DFT results

Within DFT (r2SCAN), ZrPd9Al2 (P4/mmm) is found to have a number of electrons in occupied 4d states per Zr atom of 2.8, an occupied Zr 4d band center relative to the Fermi level of -3.03 eV, a number of electrons in occupied 4d states per Pd atom of 9.3, an occupied Pd 4d band center relative to the Fermi level of -2.87 eV, a number of electrons in occupied 3p states per Al atom of 1.9 and an occupied Al 3p band center relative to the Fermi level of -3.87 eV.
Sc2NiIrIn4 (Amm2) was studied in DFT (r2SCAN), where its number of electrons in occupied 3d states per Sc atom equals 1.7, its occupied Sc 3d band center relative to the Fermi level equals -1.90 eV, its number of electrons in occupied 3d states per Ni atom equals 8.9, its occupied Ni 3d band center relative to the Fermi level equals -1.79 eV, its number of electrons in occupied 5d states per Ir atom equals 8.2 and its occupied Ir 5d band center relative to the Fermi level equals -2.58 eV.
Within DFT (r2SCAN), VFeRuGa (F-43m) is found to have a number of electrons in occupied 4s states per Ga atom of 1.1, an occupied Ga 4s band center relative to the Fermi level of -8.02 eV, a number of electrons in occupied 4p states per Ga atom of 2.5 and an occupied Ga 4p band center relative to the Fermi level of -4.08 eV.
HfZr3BN3 (Pm-3m) was studied in DFT (r2SCAN), where its number of electrons in occupied 5d states per Hf atom equals 2.3, its occupied Hf 5d band center relative to the Fermi level equals -4.39 eV, its number of electrons in occupied 4d states per Zr atom equals 2.6, its occupied Zr 4d band center relative to the Fermi level equals -3.81 eV, its number of electrons in occupied 2p states per B atom equals 2.5 and its occupied B 2p band center relative to the Fermi level equals -2.73 eV.
KCaSnCl5 (C2/c) was studied in r2SCAN+rVV10, where its number of electrons in occupied 3p states per K atom equals 6.0, its DOS-weighted average of E − E_VBM over occupied K 3p states equals -12.44 eV, its number of electrons in occupied 5s states per Sn atom equals 1.9, its DOS-weighted average of E − E_VBM over occupied Sn 5s states equals -4.44 eV, its number of electrons in occupied 5p states per Sn atom equals 1.4 and its number of electrons in occupied 3p states per Cl atom equals 5.6.
Within r2SCAN+rVV10, Cs3Ta2AsS11 (P21/c) is found to have a number of electrons in occupied 3p states per S atom of 4.5 and a DOS-weighted average of E − E_VBM over occupied S 3p states of -2.58 eV.
Within DFT (r2SCAN), Zr3RuCu (Cmcm) is found to have a number of electrons in occupied 4d states per Zr atom of 3.1, an occupied Zr 4d band center relative to the Fermi level of -2.01 eV, a number of electrons in occupied 4d states per Ru atom of 7.4, an occupied Ru 4d band center relative to the Fermi level of -2.63 eV, a number of electrons in occupied 3d states per Cu atom of 9.7 and an occupied Cu 3d band center relative to the Fermi level of -3.47 eV.
C7H6ClNO5 (P-1) was studied in r2SCAN+rVV10, where its number of electrons in occupied 2p states per C atom equals 2.5, its DOS-weighted average of E − E_VBM over occupied C 2p states equals -4.80 eV, its number of electrons in occupied 1s states per H atom equals 0.5, its DOS-weighted average of E − E_VBM over occupied H 1s states equals -6.26 eV, its number of electrons in occupied 2p states per O atom equals 4.6 and its DOS-weighted average of E − E_VBM over occupied O 2p states equals -3.77 eV.
Within DFT (r2SCAN), CrAl5 (R-3c) is found to have a number of electrons in occupied 3d states per Cr atom of 5.4, an occupied Cr 3d band center relative to the Fermi level of -1.76 eV, a number of electrons in occupied 3p states per Al atom of 2.1 and an occupied Al 3p band center relative to the Fermi level of -4.47 eV.
Within DFT (r2SCAN), Y3Ag3Ge2Si (P-62m) is found to have a number of electrons in occupied 4p states per Ge atom of 3.3, an occupied Ge 4p band center relative to the Fermi level of -2.51 eV, a number of electrons in occupied 3p states per Si atom of 3.4 and an occupied Si 3p band center relative to the Fermi level of -2.78 eV.
Within DFT (r2SCAN), CaPtAg (Cmcm) is found to have a number of electrons in occupied 5d states per Pt atom of 9.5, an occupied Pt 5d band center relative to the Fermi level of -2.55 eV, a number of electrons in occupied 4d states per Ag atom of 9.9 and an occupied Ag 4d band center relative to the Fermi level of -4.93 eV.
Within DFT (r2SCAN), LaRh2Ga5 (Immm) is found to have a number of electrons in occupied 5d states per La atom of 2.0, an occupied La 5d band center relative to the Fermi level of -2.45 eV, a number of electrons in occupied 4f states per La atom of 0.2, an occupied La 4f band center relative to the Fermi level of -1.47 eV, a number of electrons in occupied 4d states per Rh atom of 8.4 and an occupied Rh 4d band center relative to the Fermi level of -2.84 eV.
C4H12Cl4Se2Te (P21/c) was studied in r2SCAN+rVV10, where its number of electrons in occupied 2p states per C atom equals 3.4, its DOS-weighted average of E − E_VBM over occupied C 2p states equals -5.30 eV, its number of electrons in occupied 1s states per H atom equals 0.6, its DOS-weighted average of E − E_VBM over occupied H 1s states equals -5.63 eV, its number of electrons in occupied 5s states per Te atom equals 2.0 and its DOS-weighted average of E − E_VBM over occupied Te 5s states equals -11.02 eV.
Within DFT (r2SCAN), fluorite-type ScH2 (Fm-3m) is found to have a number of electrons in occupied 3d states per Sc atom of 2.0, an occupied Sc 3d band center relative to the Fermi level of -2.95 eV, a number of electrons in occupied 1s states per H atom of 1.2 and an occupied H 1s band center relative to the Fermi level of -5.45 eV.
Ta4Pd3S16 (C2/m) was studied in r2SCAN+rVV10, where its number of electrons in occupied 4d states per Pd atom equals 8.6, its occupied Pd 4d band center relative to the Fermi level equals -4.43 eV, its number of electrons in occupied 5d states per Ta atom equals 3.6, its number of electrons in occupied 3p states per S atom equals 4.4 and its occupied S 3p band center relative to the Fermi level equals -3.64 eV.
Within DFT (r2SCAN), Ni2Pd (Pnma) is found to have a number of electrons in occupied 3d states per Ni atom of 8.8, an occupied Ni 3d band center relative to the Fermi level of -2.06 eV, a number of electrons in occupied 4d states per Pd atom of 9.3 and an occupied Pd 4d band center relative to the Fermi level of -3.40 eV.
MgNiSn (F-43m) was studied in DFT (r2SCAN), where its number of electrons in occupied 3d states per Ni atom equals 9.0, its occupied Ni 3d band center relative to the Fermi level equals -1.69 eV, its number of electrons in occupied 5s states per Sn atom equals 1.6, its occupied Sn 5s band center relative to the Fermi level equals -7.51 eV, its number of electrons in occupied 5p states per Sn atom equals 3.4 and its occupied Sn 5p band center relative to the Fermi level equals -2.77 eV.
Mg3NbFe8 (R3m) was studied in DFT (r2SCAN), where its number of electrons in occupied 4d states per Nb atom equals 4.5, its occupied Nb 4d band center relative to the Fermi level equals -2.36 eV, its number of electrons in occupied 3d states per Fe atom equals 6.8 and its occupied Fe 3d band center relative to the Fermi level equals -2.38 eV.
Th2Au3Ga (Pmm2) was studied in DFT (r2SCAN), where its number of electrons in occupied 6d states per Th atom equals 2.9, its occupied Th 6d band center relative to the Fermi level equals -2.80 eV, its number of electrons in occupied 5f states per Th atom equals 0.5, its occupied Th 5f band center relative to the Fermi level equals -2.03 eV, its number of electrons in occupied 5d states per Au atom equals 9.5 and its occupied Au 5d band center relative to the Fermi level equals -5.19 eV.
Fe(OH)Br (C2/m) was studied in r2SCAN+U+rVV10, where its number of electrons in occupied 3d states per Fe atom equals 6.2, its DOS-weighted average of E − E_VBM over occupied Fe 3d states equals -3.29 eV, its number of electrons in occupied 2p states per O atom equals 5.2, its DOS-weighted average of E − E_VBM over occupied O 2p states equals -4.61 eV, its number of electrons in occupied 1s states per H atom equals 0.3 and its DOS-weighted average of E − E_VBM over occupied H 1s states equals -7.09 eV.
Within DFT (r2SCAN), Ti4MnAl3 (P4/mmm) is found to have a number of electrons in occupied 3d states per Ti atom of 3.0, an occupied Ti 3d band center relative to the Fermi level of -1.79 eV, a number of electrons in occupied 3d states per Mn atom of 6.0, an occupied Mn 3d band center relative to the Fermi level of -1.88 eV, a number of electrons in occupied 3p states per Al atom of 2.4 and an occupied Al 3p band center relative to the Fermi level of -3.08 eV.
Within r2SCAN+rVV10, C2H5BrN6PbS (P21/c) is found to have a number of electrons in occupied 4p states per Br atom of 5.6 and a DOS-weighted average of E − E_VBM over occupied Br 4p states of -1.76 eV.
Within DFT (r2SCAN), TaMoGaC (P-3m1) is found to have a number of electrons in occupied 5d states per Ta atom of 3.9, an occupied Ta 5d band center relative to the Fermi level of -3.78 eV, a number of electrons in occupied 4d states per Mo atom of 5.2, an occupied Mo 4d band center relative to the Fermi level of -3.54 eV, a number of electrons in occupied 4s states per Ga atom of 1.1 and an occupied Ga 4s band center relative to the Fermi level of -6.95 eV.
TaCrAl (Imma) was studied in DFT (r2SCAN), where its number of electrons in occupied 5d states per Ta atom equals 4.0, its occupied Ta 5d band center relative to the Fermi level equals -1.80 eV, its number of electrons in occupied 3d states per Cr atom equals 5.1, its occupied Cr 3d band center relative to the Fermi level equals -2.05 eV, its number of electrons in occupied 3p states per Al atom equals 2.4 and its occupied Al 3p band center relative to the Fermi level equals -3.33 eV.
Within DFT (r2SCAN), Y2AuGa8 (P4/mmm) is found to have a number of electrons in occupied 4p states per Ga atom of 2.0 and an occupied Ga 4p band center relative to the Fermi level of -3.65 eV.
Within DFT (r2SCAN), Y2AgAu3 (P4mm) is found to have a number of electrons in occupied 4d states per Y atom of 2.2, an occupied Y 4d band center relative to the Fermi level of -2.84 eV, a number of electrons in occupied 4d states per Ag atom of 9.8, an occupied Ag 4d band center relative to the Fermi level of -5.19 eV, a number of electrons in occupied 5d states per Au atom of 9.6 and an occupied Au 5d band center relative to the Fermi level of -4.86 eV.
Within DFT (r2SCAN), K(IF5)2(HF2) (I4/mcm) is found to have a number of electrons in occupied 3p states per K atom of 6.0, a DOS-weighted average of E − E_VBM over occupied K 3p states of -9.73 eV, a number of electrons in occupied 1s states per H atom of 0.3, a DOS-weighted average of E − E_VBM over occupied H 1s states of -5.18 eV, a number of electrons in occupied 5p states per I atom of 1.8 and a DOS-weighted average of E − E_VBM over occupied I 5p states of -5.87 eV.
Within DFT (r2SCAN), BaCu4Zn9 (I4/mcm) is found to have a number of electrons in occupied 5p states per Ba atom of 6.0, an occupied Ba 5p band center relative to the Fermi level of -13.31 eV, a number of electrons in occupied 3d states per Cu atom of 9.8, an occupied Cu 3d band center relative to the Fermi level of -3.14 eV, a number of electrons in occupied 3d states per Zn atom of 10 and an occupied Zn 3d band center relative to the Fermi level of -7.49 eV.
LaPd4Cu2Al (R-3m) was studied in DFT (r2SCAN), where its number of electrons in occupied 5d states per La atom equals 2.0, its occupied La 5d band center relative to the Fermi level equals -2.57 eV, its number of electrons in occupied 4f states per La atom equals 0.2, its occupied La 4f band center relative to the Fermi level equals -2.30 eV, its number of electrons in occupied 4d states per Pd atom equals 9.4 and its occupied Pd 4d band center relative to the Fermi level equals -3.43 eV.
LaMg2Pd9 (P4/mmm) was studied in DFT (r2SCAN), where its number of electrons in occupied 5d states per La atom equals 2.2, its occupied La 5d band center relative to the Fermi level equals -2.98 eV, its number of electrons in occupied 4f states per La atom equals 0.3, its occupied La 4f band center relative to the Fermi level equals -2.37 eV, its number of electrons in occupied 4d states per Pd atom equals 9.4 and its occupied Pd 4d band center relative to the Fermi level equals -2.52 eV.
Within r2SCAN+rVV10, C6H18AsCl2NSi2 (P-1) is found to have a number of electrons in occupied 2p states per C atom of 3.7, a DOS-weighted average of E − E_VBM over occupied C 2p states of -3.28 eV, a number of electrons in occupied 4s states per As atom of 1.7, a DOS-weighted average of E − E_VBM over occupied As 4s states of -9.19 eV, a number of electrons in occupied 4p states per As atom of 2.0 and a DOS-weighted average of E − E_VBM over occupied As 4p states of -3.41 eV.
Within DFT (r2SCAN), Mg2Ir3PtSn4 (P-4m2) is found to have a number of electrons in occupied 5d states per Pt atom of 9.1, an occupied Pt 5d band center relative to the Fermi level of -3.73 eV, a number of electrons in occupied 5d states per Ir atom of 8.3, an occupied Ir 5d band center relative to the Fermi level of -2.85 eV, a number of electrons in occupied 5s states per Sn atom of 1.4 and an occupied Sn 5s band center relative to the Fermi level of -8.41 eV.